## trigonal Cd$_2$MnS$_2$Se (P3m1, No. 156), in the Cd$_2$ZnS$_2$Se lattice
PBE results
mean nearest-neighbour distance: 2.516 Å
average distance from the Mn site to its 4 nearest neighbors: 2.483 Å

## tetragonal Na$_4$BaS$_2$Br$_2$ (P4/mmm, No. 123), in the Na$_4$BaS$_2$I$_2$ lattice
PBEsol results
mean nearest-neighbour distance: 2.884 Å
average Br-site bond length (first coordination sphere): 3.340 Å

## As$_2$S$_3$, 2D form, +2% in-plane uniaxial strain perpendicular to the shortest lattice vector, other dimensions fixed
PBEsol results
mean nearest-neighbour distance: 2.270 Å
distance between the outermost atomic planes: 2.530 Å
shortest bond length from S to its first coordination sphere: 2.267 Å
longest S–neighbour distance in the first coordination sphere: 2.290 Å

## monoclinic ordered Ge$_{0.375}$Si$_{0.625}$ (Cm, No. 8), +3% [100] uniaxial strain, lateral dimensions fixed
PBEsol results
mean nearest-neighbour distance: 2.385 Å
shortest bond length from Si to its first coordination sphere: 2.359 Å
longest Si–neighbour distance in the first coordination sphere: 2.449 Å

## tetragonal AgCo$_2$Ni (I4/mmm, No. 139), in the FeCo$_2$Ni lattice
PBE results
mean nearest-neighbour distance: 2.497 Å
average distance from the Ag site to its 12 nearest neighbors: 2.503 Å

## RuNi3 (Pmmn), +1.12% shear strain between [001] and [100]
PBEsol results
mean nearest-neighbour distance: 2.481 Å
shortest bond length from Ru to its first coordination sphere: 2.489 Å
longest Ru–neighbour distance in the first coordination sphere: 2.522 Å

## cubic VPtSi (F$\bar{4}$3m, No. 216), in the VCoSi lattice
PBEsol results
mean nearest-neighbour distance: 2.327 Å
average distance from the Pt site to its 8 nearest neighbors: 2.327 Å

## orthorhombic ordered In$_{0.5}$Ga$_{0.5}$As$_{0.5}$Sb$_{0.5}$ (Pmm2, No. 25), in the InAlAsSb lattice
PBEsol results
mean nearest-neighbour distance: 2.586 Å
average distance from the Ga site to its 4 nearest neighbors: 2.583 Å

## orthorhombic Ca$_3$La$_3$Sn$_2$ (Pmmm, No. 47), -4.5% (001) biaxial strain, out-of-plane dimension fixed
PBEsol results
mean nearest-neighbour distance: 3.334 Å
shortest bond length from La to its first coordination sphere: 3.333 Å
longest La–neighbour distance in the first coordination sphere: 3.516 Å

## tetragonal SnZrSe$_4$ (I$\bar{4}$, No. 82), +3% (001) biaxial strain, out-of-plane dimension fixed
r2SCAN results
mean nearest-neighbour distance: 2.551 Å
shortest bond length from Se to its first coordination sphere: 2.550 Å
longest Se–neighbour distance in the first coordination sphere: 2.555 Å

## monoclinic MoSn$_2$S$_6$ (C2/m, No. 12), +2% [100] uniaxial strain, lateral dimensions fixed
rev-vdW-DF2 results
mean nearest-neighbour distance: 2.492 Å
shortest bond length from Sn to its first coordination sphere: 2.563 Å
longest Sn–neighbour distance in the first coordination sphere: 2.661 Å

## SnSi7 (Amm2), on the lattice of GeSi7
r2SCAN results
mean nearest-neighbour distance: 2.333 Å
average distance from the Sn site to its 4 nearest neighbors: 2.472 Å

## VReS2Te2 (P-6m2), +1.5% biaxial strain in the (0001) plane, other dimensions held
PBE+D3(BJ) results
mean nearest-neighbour distance: 2.545 Å
shortest bond length from Te to its first coordination sphere: 2.708 Å
longest Te–neighbour distance in the first coordination sphere: 2.708 Å

## monoclinic YTl$_2$GaSe$_4$ (P2/m, No. 10), in the ScTl$_2$GaSe$_4$ lattice
PBEsol results
mean nearest-neighbour distance: 2.783 Å
average distance from the Y site to its 6 nearest neighbors: 2.791 Å

## tetragonal K$_2$PdPbO$_4$ (I$\bar{4}$m2, No. 119), in the Ag$_2$PdPbO$_4$ lattice
PBEsol results
mean nearest-neighbour distance: 2.174 Å
average distance from the K site to its 4 nearest neighbors: 2.316 Å

## rhombohedral Co$_3$NiSi$_4$ (R3, No. 146), -3% (0001) biaxial strain, out-of-plane dimension fixed
PBEsol results
mean nearest-neighbour distance: 2.258 Å
shortest bond length from Si to its first coordination sphere: 2.247 Å
longest Si–neighbour distance in the first coordination sphere: 2.716 Å

## monoclinic Ti$_4$PtPd$_3$Si$_8$ (Pm, No. 6), shear strain of +3.6% between the [010] and [001] directions
PBE results
mean nearest-neighbour distance: 2.482 Å
shortest bond length from Pt to its first coordination sphere: 2.438 Å
longest Pt–neighbour distance in the first coordination sphere: 2.704 Å

## orthorhombic W$_5$Mo$_2$ (Fmmm, No. 69), +3% (001) biaxial strain, out-of-plane dimension fixed
PBE results
mean nearest-neighbour distance: 2.781 Å
shortest bond length from Mo to its first coordination sphere: 2.778 Å
longest Mo–neighbour distance in the first coordination sphere: 2.834 Å

## Mo (Im-3m), +2.4% biaxial strain in the (001) plane, other dimensions held
PBE results
mean nearest-neighbour distance: 2.779 Å
shortest bond length from Mo to its first coordination sphere: 2.779 Å
longest Mo–neighbour distance in the first coordination sphere: 2.779 Å

## tetragonal Ca$_3$LaSi$_8$ (P$\bar{4}$m2, No. 115), in the Ca$_3$LaGe$_8$ lattice
r2SCAN results
mean nearest-neighbour distance: 2.642 Å
average distance from the Si site to its 3 nearest neighbors: 2.467 Å

## AsSbSTe$_2$, 2D form, in-plane ε$_{xx}$ = ε$_{yy}$ = +1.5%
PBEsol results
mean nearest-neighbour distance: 2.797 Å
distance between the outermost atomic planes: 6.777 Å
shortest bond length from S to its first coordination sphere: 2.684 Å
longest S–neighbour distance in the first coordination sphere: 2.684 Å

## hexagonal ordered Rb$_3$P$_{0.5}$As$_{0.5}$ (P$\bar{6}$m2, No. 187), in the K$_6$PAs lattice
PBE results
mean nearest-neighbour distance: 3.373 Å
average Rb-site bond length (first coordination sphere): 3.672 Å

## GeBiSbTe4, sheet, +3% uniaxial strain along a shortest lattice vector, other dimensions held
PBE results
mean nearest-neighbour distance: 3.025 Å
distance between the outermost atomic planes: 10.81 Å
shortest bond length from Bi to its first coordination sphere: 3.062 Å
longest Bi–neighbour distance in the first coordination sphere: 3.298 Å

## AuAg3In4 (P3m1), +2.4% uniaxial strain along [0001], other dimensions held
PBEsol results
mean nearest-neighbour distance: 2.906 Å
shortest bond length from In to its first coordination sphere: 2.891 Å
longest In–neighbour distance in the first coordination sphere: 3.338 Å

## rhombohedral InScO$_3$ (R32, No. 155), in the InGaO$_3$ lattice
PBEsol results
mean nearest-neighbour distance: 2.037 Å
average distance from the Sc site to its 6 nearest neighbors: 2.072 Å

## tetragonal MnSn$_2$ (I4/mcm, No. 140), +1% [100] uniaxial strain, lateral dimensions fixed
PBE results
mean nearest-neighbour distance: 2.782 Å
shortest bond length from Sn to its first coordination sphere: 2.823 Å
longest Sn–neighbour distance in the first coordination sphere: 3.529 Å

## trigonal ordered In$_{0.75}$Ga$_{0.25}$Se$_{0.75}$S$_{0.25}$ (P3m1, No. 156), +1% (0001) biaxial strain, out-of-plane dimension fixed
PBE+D3(BJ) results
mean nearest-neighbour distance: 2.596 Å
shortest bond length from In to its first coordination sphere: 2.559 Å
longest In–neighbour distance in the first coordination sphere: 2.803 Å

## ordered Sn$_{0.5}$Si$_{0.25}$Ge$_{0.25}$Se$_2$, 2D form, in-plane ε$_{xx}$ = ε$_{yy}$ = +2.4%
PBE results
mean nearest-neighbour distance: 2.590 Å
distance between the outermost atomic planes: 3.071 Å
shortest bond length from Sn to its first coordination sphere: 2.733 Å
longest Sn–neighbour distance in the first coordination sphere: 2.761 Å

## CN2Ta2W (#6), +2.4% biaxial strain in (010), no Poisson relaxation
PBE results
mean nearest-neighbour distance: 2.119 Å
shortest bond length from N to its first coordination sphere: 2.074 Å
longest N–neighbour distance in the first coordination sphere: 2.215 Å

## Ge$_2$Sb$_2$Te, 2D form
PBEsol results
mean nearest-neighbour distance: 2.641 Å
distance between the outermost atomic planes: 7.919 Å
a: 3.985 Å
average distance from the Sb site to its 3 nearest neighbors: 2.631 Å

## hexagonal Ti$_6$GaBSb (P$\bar{6}$, No. 174), +1% [0001] uniaxial strain, lateral dimensions fixed
PBE results
mean nearest-neighbour distance: 2.551 Å
shortest bond length from Ga to its first coordination sphere: 2.745 Å
longest Ga–neighbour distance in the first coordination sphere: 2.753 Å

## nordenskiöldine (CaB$_2$SnO$_6$), -1.5% (10$\bar{1}$0) biaxial strain, out-of-plane dimension fixed
PBE results
mean nearest-neighbour distance: 1.548 Å
shortest bond length from Sn to its first coordination sphere: 2.072 Å
longest Sn–neighbour distance in the first coordination sphere: 2.085 Å